Formula	System	Method	Remark	Optical transition level for charge +1 → 0 above E_V of 4H-SiC [eV]	Franck-Condon relaxation energy in charge state 0 after the vertical transition from +1 [eV]	Optical transition level for charge 0 → +1 above E_V of 4H-SiC [eV]	Franck-Condon relaxation energy in charge state +1 after the vertical transition from 0 [eV]	ΔQ (+1/0) [amu^½ Å]
V_C near the SiO2/4H-SiC(11-20) interface	5.3 Å into the 4H-SiC from interface 1, at a site bonded to 4 Si	HSE06	one site in one model; this method missed its lab check	2.30	0.71	0.85	0.74	2.4